Computed values

* KBeInCl4 (P21/m): r2SCAN+rVV10 energy separation between the two highest valence bands 0.00 eV
* Ca$_2$LaPaBi$_4$ (P2/m, No. 10): r2SCAN+rVV10 energy separation between the two highest valence bands 0.00 eV
* C$_6$H$_{13}$Cl$_2$NO (P-1, No. 2): r2SCAN+rVV10 energy separation between the two highest valence bands 0.01 eV
* SrCa2Cl6 (P-31m): r2SCAN+rVV10 energy separation between the two highest valence bands 0.10 eV
* C17H17NO (P21): r2SCAN+rVV10 energy separation between the two highest valence bands 0.00 eV
* PrPmO$_2$S (P3m1, No. 156): DFT-r2SCAN energy separation between the two highest valence bands 0.00 eV
* HgAuO2 (P-1): DFT-r2SCAN energy separation between the two highest valence bands 0.50 eV
* Cd2AsCl (Pmma): r2SCAN+rVV10 energy separation between the two highest valence bands 0.05 eV